First-principles data

| Crystal | Case | Theory | Remark | Result |
|---|---|---|---|---|
| aqueous conversion of [Ru(C3H3O4)(H2O)4]⁺ (octahedral, singlet, ligand bound by 2 carboxyl O, protonated at carboxyl O) to [Ru(C3H3O4)(H2O)5]⁺ (octahedral, singlet, ligand bound by 1 carboxyl O, protonated at carboxyl O) | balanced by liquid water; ligand, in any protonation state: malonate | LC-ωPBE-D3(BJ)/SMD//B3LYP-D4 with no outer waters | not checked against measurements | standard Gibbs energy change at 25 °C 9.0 kJ/mol |
| interstitial Rh in amorphous Sc2O3 | +1 charge state, average over supercells | r2SCAN+rVV10 on r2SCAN geometries | not checked against measurements; a learned potential made the glass; the glass settles at the lowest site, which raises the barrier | barrier to migrate 10 Å from its lowest site 2.80 eV |